{"compound": "Hf4ZrS10", "space_group": "P-3m1", "system": "Nb_Hf defect (site 1 of 2), 1/12 substitution", "method": "BEEF-vdW", "net spin moment of the cell [μB]": 1.012, "largest spin moment on one atom [μB]": 0.568}
{"compound": "layered lithium niobite", "system": "Mn_Li defect, 5.56% Mn-doped", "method": "AM05", "net spin moment of the cell [μB]": 4.005, "largest spin moment on one atom [μB]": 4.026}
{"compound": "MgZnGa4O8", "space_group": "R3m", "system": "Cd substituting for Ga (4-fold site), 1 in 16", "method": "PBEsol+D3(BJ)", "net spin moment of the cell [μB]": 0.940, "largest spin moment on one atom [μB]": 0.047}
{"compound": "Hf2SnS3Se3", "space_group": "P3m1", "system": "Al_Sn defect, 1/4 substitution", "method": "r2SCAN+D3(BJ)", "remark": "doubtful: the moment doesn't fit the electron count, so bands are partly filled on this k-mesh", "net spin moment of the cell [μB]": 0.689, "largest spin moment on one atom [μB]": 0.036}
{"compound": "2H-molybdenum diselenide", "system": "Ga_Mo defect, 1/8 substitution", "method": "HSE06+D3(BJ)", "remark": "doubtful", "net spin moment of the cell [μB]": 1}
{"compound": "RbCaH6N3", "space_group": "C2/c", "system": "neutral N vacancy (4-fold site), 44-atom cell", "method": "hybrid DFT (HSE06)", "remark": "doubtful", "net spin moment of the cell [μB]": 0.250, "largest spin moment on one atom [μB]": 0.007}
{"compound": "ZrTeHI", "system": "Sb_Te defect in a sheet, 1/9 substitution", "method": "DFT (PBEsol)", "net spin moment of the cell [μB]": 1, "largest spin moment on one atom [μB]": 0.242}
{"compound": "In2Al3As4Sb", "space_group": "I-4m2", "system": "Al_As⁰ defect (site 1 of 2), 30-site supercell", "method": "DFT (r2SCAN)", "remark": "doubtful: the moment doesn't fit the electron count, so bands are partly filled on this k-mesh", "net spin moment of the cell [μB]": 0.690, "largest spin moment on one atom [μB]": 0.089}
{"compound": "In2PSb", "space_group": "P3m1", "system": "neutral In-on-P antisite (site 2 of 3), 36-atom cell", "method": "DFT (r2SCAN)", "remark": "doubtful: the moment doesn't fit the electron count, so bands are partly filled on this k-mesh", "net spin moment of the cell [μB]": 1.198, "largest spin moment on one atom [μB]": 0.143}
{"compound": "Mn2CoAl", "space_group": "F-43m", "system": "Zr_Mn defect (next to 4 Co and 4 Mn), 1/16 substitution", "method": "DFT (PBEsol)", "remark": "doubtful", "net spin moment of the cell [μB]": 13.09, "largest spin moment on one atom [μB]": 2.493}
{"compound": "Zn3WN4", "space_group": "Pmn21", "system": "Au substituting for Zn (site 2 of 2), 1 in 12", "method": "DFT (PBEsol)", "net spin moment of the cell [μB]": 0.998, "largest spin moment on one atom [μB]": 0.221}
{"compound": "GeCu2O4", "space_group": "C2/c", "system": "Zn substituting for Ge, 1 in 4", "method": "MGGAC", "net spin moment of the cell [μB]": 0.009, "largest spin moment on one atom [μB]": 0.582}
{"compound": "HfVCo4", "space_group": "F-43m", "system": "Zr_Hf defect, 1/4 substitution", "method": "DFT (r2SCAN)", "remark": "doubtful", "net spin moment of the cell [μB]": 28.56}
{"compound": "Sr2CN2ClBr", "space_group": "Cm", "system": "Ga substituting for C, 25% Ga", "method": "TM", "net spin moment of the cell [μB]": 1, "largest spin moment on one atom [μB]": 0.460}
{"compound": "CaWO4", "space_group": "C2/c", "system": "Ta substituting for W, 1 in 4", "method": "DFT (r2SCAN)", "net spin moment of the cell [μB]": 1, "largest spin moment on one atom [μB]": 0.156}
{"compound": "CrTi2ZrN4", "space_group": "I4/mmm", "system": "Vac_Zr⁰ defect, 32-site supercell", "method": "hybrid DFT (HSE06)", "remark": "doubtful", "net spin moment of the cell [μB]": 10.37}